GeSb2O7 (C2221)
functional: r2SCAN+rVV10
formation energy per atom: -1.6 eV atom⁻¹

FeAlGe2 (Pmma)
functional: r2SCAN
remark: the magnetic order is undecided
maximum on-site magnetic moment: 2.45 Bohr magnetons
magnetization: 0.00 T
magnitude of the spin polarisation P at the Fermi energy: 0.00 %
energy change from FM to the most stable non-FM ordering: -1 meV per magnetic atom

VWN3 (P21/c)
functional: r2SCAN
density ρ: 9.39 g/cc
cohesive energy: 6.16 eV atom⁻¹
DOS(E_F): 0.155 per eV per atom

HfZnP (C2/c)
functional: r2SCAN+rVV10
formation energy per atom: -0.9 eV atom⁻¹

PtIr2O6 (P2/m)
functional: r2SCAN
remark: the magnetic order is undecided
maximum on-site magnetic moment: 0.25 Bohr magnetons
magnetization: 0.00 T
magnitude of the spin polarisation P at the Fermi energy: 0.00 %
energy change from FM to the most stable non-FM ordering: -3 meV per magnetic atom

AlSi6 (I41/amd)
functional: r2SCAN
formation energy per atom: 0.1 eV atom⁻¹

CaAgBi (P4/nmm)
functional: the learned potential PET-MAD, at its own relaxed structure and not DFT's
equilibrium volume predicted by a machine-learned interatomic potential: 26.80 Å3/atom
MLIP formation energy (MLIP-relaxed structures): -0.646 eV atom⁻¹
ML-potential decomposition energy (negative if stable, all structures relaxed with the same potential): -21 meV atom⁻¹

CrTiN (P4/nmm)
functional: r2SCAN
density ρ: 5.87 g/cc
energy above the convex hull of competing phases: 58 meV atom⁻¹
cohesive energy: 5.56 eV atom⁻¹
DOS(E_F): 0.24 per eV per atom